First-principles data

PET-OMAD-S (machine-learned potential) run on ZnInSbTe (R3m) finished: shear modulus (VRH average) = 22.13 GPa, isotropic Young's modulus in the Voigt–Reuss–Hill (VRH) scheme = 56.75 GPa, elastic constant C11 = 75.99 GPa, elastic constant C12 = 28.33 GPa, elastic constant C13 = 24.52 GPa, elastic constant C33 = 84.11 GPa